Calculated properties

| crystal | symmetry | system | functional | energy of cleavage [J m⁻²] |
|---|---|---|---|---|
| GeTiO3 | R-3, #148 | free-standing 2D crystal, 1L nanosheet | DFT (LDA) | 0.3 |